When an extra Al atom in amorphous CaMgSi2O6 (charge +1, Fermi level at mid-gap, mean over cells' lowest sites) is calculated with DD-PBE0 on r²SCAN geometries (remark: not checked against measurements; a learned potential made the glass), the dissolution energy with respect to a free Al atom is -4.91 eV.
When Ir interstitial in a-W36Si14N50 (relaxed from the largest voids, mean over sites) is calculated with PBEsol on r²SCAN geometries (remark: not checked against measurements; a learned potential made the glass; the glass settled further at some sites), the solution energy referenced to bulk Ir is 0.47 eV.
We ran PBEsol on rescaled r²SCAN geometries on C at a vacancy trap on the Si sublattice of CoSi (space group #198) (C next to 7 Co, including the vacancy's formation, C taken from diamond, removed Si referred to the pure element) (remark: not checked against measurements) and found that its solution energy E_sol excluding zero-point energy is 4.09 eV.
We ran PBEsol on r²SCAN geometries on an added Ba atom in organosilicate glass (SiCOH), methyl-to-silicon ratio 2:3 (charge +1, Fermi level at mid-gap, mean over cells' lowest sites) (remark: not checked against measurements; the glass is a bond-switching model) and found that its solution energy referenced to bulk Ba is -0.54 eV and its dissolution energy with respect to a free Ba atom is -2.65 eV.
When Al-site Au in RuAl (space group #221) (rich limits set by the pure elements or spontaneous vacancies, ignoring other compounds) is calculated with PBEsol on r²SCAN geometries (remark: not checked against measurements), the solution energy of Au under Ru-rich conditions, relative to bulk Au is 1.33 eV and the solution energy of Au under Al-rich conditions, relative to bulk Au is 2.58 eV.
We ran PBEsol on r²SCAN geometries on an Ru atom dissolved interstitially in amorphous SiBCN with 8% H content (charge +3, Fermi level at mid-gap, mean over cells' lowest sites) (remark: not checked against measurements; the glass is a bond-switching model; the guest binds to a flaw of the glass in some cells; the glass settled further in some cells; charge or spin leaves the guest in some cells) and found that its solution energy referenced to bulk Ru is 3.41 eV and its dissolution energy with respect to a free Ru atom is -4.35 eV.
We ran r²SCAN on r²SCAN+rVV10 geometries on one H2O molecule in organosilicate glass (SiCOH) with CH3/Si = 1 (Si22C22O33H66 model) (at one cell's lowest site, centred 2.51 Å from the nearest atom of the undisturbed glass, closest contact H to O 2.07 Å) (remark: not checked against measurements; the glass is a bond-switching model) and found that its gas insertion energy E_ins (w.r.t. the free gas, negative for binding) is -0.41 eV.
We ran HSE06 on r²SCAN geometries on an extra In atom in porous organosilicate glass (SiCOH) with two methyl groups to three Si (charge 0, mean over cells' lowest sites) (remark: not checked against measurements; the glass is a bond-switching model) and found that its dissolution energy with respect to a free In atom is -0.20 eV.
When B trapped at a vacancy of Si in RuSi (space group Pm-3m) (B next to 4 Ru and 1 Si, including the vacancy's formation, B taken from α-rhombohedral B, removed Si referred to the pure element) is calculated with r²SCAN+rVV10 on rescaled r²SCAN geometries (remark: not checked against measurements), the solution energy E_sol excluding zero-point energy is 1.67 eV.
We ran r²SCAN+rVV10 on r²SCAN geometries on Cu interstitial in a-HfSiO4 (charge +1, Fermi level at mid-gap, mean over cells' lowest sites) (remark: not checked against measurements; a learned potential made the glass) and found that its solution energy referenced to bulk Cu is 0.58 eV and its dissolution energy with respect to a free Cu atom is -3.55 eV.
When Al on Os's site in Os (space group P63/mmc) is calculated with RPBE on r²SCAN geometries (remark: not checked against measurements), the solution energy of Al relative to bulk Al is -0.10 eV.
When one Ar atom in amorphous-phase ZrO2 (at one cell's lowest site, centred 2.11 Å from the nearest atom of the undisturbed glass, closest contact Ar to O 2.64 Å) is calculated with r²SCAN on r²SCAN+rVV10 geometries (remark: not checked against measurements; a learned potential made the glass; bonds of the glass change), the gas insertion energy E_ins (w.r.t. the free gas, negative for binding) is 1.46 eV.
We ran RPBE on r²SCAN geometries on Si on C's site in Ti2CN (space group I41/amd) (an ordered alloy) (remark: not checked against measurements) and found that its solution energy of Si relative to bulk Si and diamond is 4.21 eV.
When an extra Zr atom in amorphous Ti42C17N41 (relaxed from the largest voids, mean over sites) is calculated with PBEsol on r²SCAN geometries (remark: not checked against measurements; a learned potential made the glass), the solution energy referenced to bulk Zr is -2.53 eV.
We ran PBEsol on rescaled r²SCAN geometries on H at a vacancy trap on the C sublattice of NbC (space group #225) (H next to 6 Nb, including the vacancy's formation, H taken from H2 gas, removed C referred to the pure element) (remark: not checked against measurements; the defect's cell may have distorted, which slightly raises its energy) and found that its solution energy E_sol excluding zero-point energy is -0.12 eV and its energy of solution corrected for zero-point vibrations using r2SCAN frequencies is -0.13 eV.
When Na interstitial in a-Ta50N32O18 (relaxed from the largest voids, mean over sites) is calculated with r²SCAN (remark: not checked against measurements; a learned potential made the glass; the glass settled further at some sites), the solution energy referenced to bulk Na is -0.97 eV.